crystal, symmetry, system, method, H adsorption energy at an anion site [eV]
InV2O6(10-1) slab, "C2/m, No. 12", -, r2SCAN, -0.69
ScMoO2(10-1) slab, "C2/c, No. 15", -, r2SCAN+U, 0.49
TaWO5(100) slab, "C2/c, No. 15", -, r2SCAN+U, -0.06
Li2CuW2O8(010) slab, "P-1, No. 2", on: anion, r2SCAN+U, -1.26
NiGe(BO3)2, R-3, (10-14) surface, r2SCAN+U, 0.42
Bi25FeO39(010) slab, "P1, No. 1", -, r2SCAN+U, -0.81
gadolinium titanate (Gd2Ti2O7), "Fd-3m, No. 227", "(110) surface, on: anion", r2SCAN+U, -0.22
Ba6NpO8, Fm-3m, (111) surface, r2SCAN, 0.40
Fe2O(BO3), "P2_1/c, No. 14", "(100) surface, on: anion", r2SCAN+U, -1.11
zincochromite (zinc chromite), -, (100) surface, r2SCAN+U, -0.34
Rb2Tl2V2O7(01-11) slab, "P-3m1, No. 164", on: anion, r2SCAN+U, 0.16
Ba2SrV2O8(0001) slab, "R3m, No. 160", -, r2SCAN, 1.03
Ca2TiWO6(111) slab, "P2_1/c, No. 14", "on: anion, u: W 4", r2SCAN+U with 4 eV on W, -0.27
AlVO3(100) slab, "R-3, No. 148", "on: anion, u: V 3", r2SCAN+U with 3 eV on V, -0.36
O'3-NaNiO2, C2/m, "(111) surface, on: anion", r2SCAN+U, -1.57
TiSnO4(010) slab, "Cmmm, No. 65", -, r2SCAN, -0.31